Calculated properties

mBEEF gives Cd₃Zn₂Se₃Te₂ (R3m, #160) (at 1 GPa) a N(E) within ~0.2 eV of E_F of 0.227 states/eV per atom.
MGGAC gives Ba₂CoAuN (P4/mmm, #123) (-0.5% biaxial strain parallel to (001)) a N(E) within ~0.2 eV of E_F of 0.444 states/eV per atom.
rev-vdW-DF2 gives V₂S₃Se (P3m1, #156) a N(E) within ~0.2 eV of E_F of 0.623 states/eV per atom, a spin polarization near the Fermi level of -33.45 % and a largest local magnetic moment (spin contribution) of 0.692 μ_B.
mBEEF predicts that Mg₄Au₃Pb (R3̄m, #166) has a N(E) within ~0.2 eV of E_F of 0.304 states/eV per atom.